Within DD-r²SCAN, W on Hf's site in HfZrO4 [Pc] (an ordered alloy, in its lowest form at each charge) (remark: not checked against measurements) is found to have a lowest principal value of the elastic dipole tensor for q = +2, E<sub>F</sub> = E<sub>VBM</sub> (positive = expansive) of -11.4 eV, an intermediate principal double-force moment of the defect (elastic dipole, positive = expansive), charge +2, Fermi level at the top of the valence band of -8.0 eV and a largest principal value of the elastic dipole tensor in charge state +2 with the Fermi level at the VBM (positive for lattice expansion) of 0.0 eV.

Within optB88-vdW//rev-vdW-DF2, the decomposition of surface-bound CHCO to surface-bound CCO and hydrogen adatom on Cu(111) (remark: the same calculation in rev-vdW-DF2 missed its lab check) is found to have an activation energy (E<sub>a</sub>) relative to the adsorbed reactant state of 0.99 eV.

Within r²SCAN+rVV10, the reaction N-H* + SiMe3(NMe2) → N-SiMe3* + HNMe2 (SiMe3(NMe2) = (dimethylamino)trimethylsilane) on aminated (001) surface of monoclinic HfO<sub>2</sub> with bridging NH<sub>2</sub> and OH densities of 3.8 and 3.8 nm⁻², respectively (1.06 nm² cell) (remark: the slab has a lower form) is found to have a Bader partial charge on the reacting H atom in the transition-state structure of 0.50 e and a Bader partial charge on the reacting Si atom in the transition-state structure of 2.94 e.

aqueous-phase Ge–O bond scission by HF + H<sub>3</sub>O⁺ in the GeO<sub>2</sub> model cluster GeCl<sub>3</sub>-OGeH<sub>3</sub> (3 further explicit waters, etchant at 1 mol/L, its parts already together, associative path) was studied in PBE0-D3(BJ)/SMD//B3LYP-D4 (remark: this method missed its lab check), where its free energy of the fourth transition state (Ge–O bond breaking with hydrogen transfer) with respect to the isolated reactants at 25 °C equals 54.4 kJ mol⁻¹ and its G<sub>rel</sub> of the product complex (25 °C, reference: infinitely separated reactants) equals 38.4 kJ mol⁻¹.

Within PBE0-D3(BJ)//ωB97X-D3(BJ), Pt(CO)<sub>2</sub>(OH<sub>2</sub>)(g) dissociating to Pt(CO)<sub>2</sub>(g) and H<sub>2</sub>O(g) (remark: not checked against measurements) is found to have a BDE at 0 K of 0.13 eV.

Cr on Si's site in diamond cubic Si [Fd-3m] (charge 0, spin 1, about Td symmetry, nucleus: Si with 3 Si at 2.35 Å and 1 Cr at 2.44 Å, 2.44 Å from the atom with the most spin, mean of 4 alike) was studied in HSE06 (remark: may be spin-contaminated), where its spin-up minus spin-down electron count in the atom's Voronoi cell equals -0.210 electrons, its integrated s spin density inside the atomic PAW sphere equals -0.021 electrons, its p-projected spin magnetization within the atom's PAW sphere equals -0.100 electrons and its N<sub>d</sub>↑ − N<sub>d</sub>↓ in the atom's PAW sphere equals 0.006 electrons.

polar orthorhombic (Pca21) ZrO<sub>2</sub> with Mn on 3.12% of the cation sites and compensating vacancies on 1.56% of the O sites (stress-free, one quasi-random Zr31MnO63 cell, lowest unconstrained path found for polarization reversal in 32 formula units) was studied in HSE06 on r²SCAN+rVV10 geometries (remark: not checked against measurements), where its ferroelectric switching barrier equals 29.4 meV per formula unit.

A top Ga atom (originally bonded to 5 F) on glassy GaF<sub>3</sub> (1.39 nm² cell) was studied in r²SCAN+rVV10 (remark: one site of one small amorphous model), where its Bader net atomic charge (NAC) of Ga equals 2.18 e and its bond length from the Ga atom to its nearest bonded surface atom equals 1.83 Å.

the (11-22)[1-100] symmetric tilt grain boundary in hcp Re was studied in PBEsol (remark: the same calculation in r2SCAN missed its lab check), where its excess energy of the grain boundary per unit area equals 0.634 J m-2.

the gas-phase dissociation InMeCl2 → InMeCl + Cl was studied in CCSD(T)//ωB97X-D3(BJ) (remark: not checked against measurements), where its BDE at 0 K equals 3.94 eV.

AlF adsorbed on Al-terminated Al3Ti(110) was studied in rev-vdW-DF2, where its ΔE<sub>ZPE</sub> upon adsorption equals 0.04 eV, its net Bader charge of the adsorbate equals -0.21 e, its ΔΦ upon adsorption (1 adsorbate per 1.4 nm²) equals 0.29 eV and its upper end of the adsorbate's harmonic vibrational spectrum equals 798 cm-1.

Within r²SCAN, a complex of H in an interstitial position and Ca replacing Ga in GaN (charge 0, Cs symmetry, local vibrational mode: the 2nd highest of 4, a bend or wag of H across its bond to N) is found to have a fraction of the mode's kinetic energy localized on the defect's H atom of 0.97 and a polar angle θ of the displacement relative to c (defect H) of 20 deg.

an excess Mo atom in non-crystalline Ta<sub>2</sub>O<sub>5</sub> (charge +3, Fermi level at mid-gap, mean over cells' lowest sites) was studied in DD-PBE0 on r²SCAN geometries (remark: not checked against measurements; a learned potential made the glass), where its solution energy relative to a free Mo atom equals -6.80 eV.

Within r²SCAN, Al migration by the interstitial mechanism in CuAu-I ordered InGaAs2 [P-4m2] (an ordered alloy, path: the lowest for long-range travel within one plane, charge +3) (remark: not checked against measurements) is found to have a migration barrier of 1.19 eV, an activation volume for migration (positive when the barrier increases with pressure) of -6.9 Å3, a dE_m/dε for in-plane biaxial strain, (001) plane (ε > 0 in tension) of 38 meV/%, a lower limit over orientations of the change in hopping barrier per unit tensile strain, uniaxially stressed along [100] of the tetragonal cell of 14 meV/% and a largest (most positive) strain coefficient of the migration barrier over all orientations, uniaxial tension along tetragonal [100] of 24 meV/%.

A Lu-on-Al antisite in LuAl<sub>2</sub> [Fd-3m, No. 227] was studied in r²SCAN + dilute-defect thermodynamics with r²SCAN vibrations (remark: not checked against measurements), where its lg c<sub>d</sub> at thermal equilibrium, 400 °C, stoichiometric material, c<sub>d</sub> per lattice site equals -11.7, its log₁₀ of the thermal-equilibrium defect concentration per lattice site at 400 °C for an 0.2 at.% Al excess equals -20.7 and its log₁₀ of the thermal-equilibrium defect concentration per lattice site at 400 °C for an 0.2 at.% Lu excess equals -2.7.

gaseous W(OH) (name: hydroxotungsten) was studied in binary-encounter-Bethe (BEB) theory on Hartree-Fock orbitals with an ωB97M-V threshold (remark: not checked against measurements; Hartree-Fock's electronic state may differ from DFT's; a ground state's spin is unsure), where its maximum total EI cross section equals 7.36 Å² and its electron ionization (EI) cross-section peak energy equals 66 eV.

Within harmonic transition-state theory on rev-vdW-DF2, HCO* dissociation to CO* + H* on Si-terminated RhSi(011), a MnP-type structure indexed with b < a < c (remark: this method missed its lab check on barriers) is found to have a log10(k<sub>f</sub>/s⁻¹) at 200 °C of 6.7, a log10(k<sub>f</sub>/s⁻¹) at 300 °C of 7.9, a log10(k<sub>f</sub>/s⁻¹) at 400 °C of 8.8 and a log10 of the backward rate constant in site⁻¹ s⁻¹ at 300 °C and unit coverages of 4.4.

the reaction CH2NH2* → CH2NH* + H* on Si-terminated CoSi2(111) was studied in harmonic transition-state theory on optB88-vdW//rev-vdW-DF2 (remark: the same calculation in rev-vdW-DF2 missed its lab check on barriers), where its log10(k<sub>f</sub>/s⁻¹) at 200 °C equals 3.4, its log10(k<sub>f</sub>/s⁻¹) at 300 °C equals 5.0, its log10(k<sub>f</sub>/s⁻¹) at 400 °C equals 6.2 and its log10 of the backward rate constant in site⁻¹ s⁻¹ at 300 °C and unit coverages equals 0.8.

gaseous CuS (name: copper monosulfide) was studied in r²SCAN-D4//ωB97X-D3(BJ) (remark: not checked against measurements), where its IE_v equals 8.58 eV, its adiabatic ionization potential equals 8.62 eV, its E(neutral) − E(anion) with both at the neutral equilibrium geometry equals 2.01 eV, its adiabatic electron affinity equals 2.04 eV and its negative-ion vertical detachment energy equals 2.01 eV.

Within LDA, PbTiO<sub>3</sub> perovskite (stress-free, space group P4mm, pseudocubic axes a ≤ b ≤ c) (remark: not checked against measurements; functionals give different forms of the perovskite cell) is found to have an average cation–anion–cation bond angle between linked octahedra of 168.6 deg.

H2 adsorbed on a full inhibitor layer of butylphosphonic acid (bound by BuPO3H2 → PC4H10O3* + ½ H2; 5.7 per nm²) on bare Ru(0001) (1.57 nm² cell) was studied in r²SCAN+rVV10 (remark: includes a rearrangement of the surface), where its shift in the slab cell's dipole moment caused by adsorption (positive end towards vacuum counted as positive) equals -0.11 e Å, its Δφ on adsorption equals 0.14 eV, its ΔZPE for adsorption equals 0.14 eV and its harmonic ΔS of adsorption at 250 °C and 1 bar equals -120 J/(mol K).

The reaction Si-O + H2 → Si-H + H-O of one molecule with one Si-O bond in hydrogen-free a-SiOC containing 9 at.% carbon (Si<sub>42</sub>C<sub>10</sub>O<sub>64</sub> cell) (at one 1.7 Å bond picked for a low transition state, with the attacked Si bonded to 3 O and 1 C, and the leaving O to 2 Si at an angle of 125° to the bond) was studied in PBE0-D3(BJ) on r²SCAN+rVV10 geometries (remark: barely checked against measurements; the glass is a bond-switching model; probably about 0.2 eV too low, to judge by coupled cluster on molecules), where its reaction barrier measured from the free molecule and the empty glass equals 1.40 eV and its activation energy relative to the molecule's lowest-energy state next to the bond equals 1.55 eV.

Within scalar-relativistic r²SCAN, the chromium–palladium neutral-atom pair in isolation (lowest electronic state found) is found to have an excitation energy from the lowest to the next electron configuration found at 0.25 Å of 0.47 eV, an excitation energy from the lowest to the next electron configuration found at 0.35 Å of 0.60 eV, an excitation energy from the lowest to the next electron configuration found at 0.4 Å of 0.45 eV, an excitation energy from the lowest to the next electron configuration found at 0.45 Å of 0.06 eV, an excitation energy from the lowest to the next electron configuration found at 0.5 Å of 0.03 eV and an excitation energy from the lowest to the next electron configuration found at 0.6 Å of 0.01 eV.

Within PBEsol, antipolar orthorhombic (Pbca) Hf<sub>0.5</sub>Zr<sub>0.5</sub>O<sub>2</sub> doped with 6.25 cat.% Sc, charge-compensated by oxygen vacancies on 1.56% of the O sites (clamped to the polar phase's (111) plane at 0% biaxial strain, in its own lowest orientation, one quasi-random Hf15Zr15Sc2O63 cell) (remark: not checked against measurements) is found to have a shortest pseudocubic lattice parameter of 5.011 Å, a median of the three pseudocubic lattice parameters of 5.078 Å and a longest cell edge in the pseudocubic setting of 5.224 Å.